Computed values

With PBE0-D3(BJ), we obtain for the gas-phase reaction Mg(mmp)2 → Mg(mmp) + mmp (mmp: 1-methoxy-2-methyl-2-propoxo) a smallest Mg-O interatomic distance to the leaving ligand in the reactant of 1.873 Å, a longest Mg-O(leaving ligand) distance in the reactant geometry of 2.072 Å, a total bond order to the leaving ligand (Wiberg-Mayer analysis) of 0.34, a Bader charge of the leaving ligand in the reactant of -0.88 e and an unrelaxed electronic dissociation energy of 495 kJ/mol.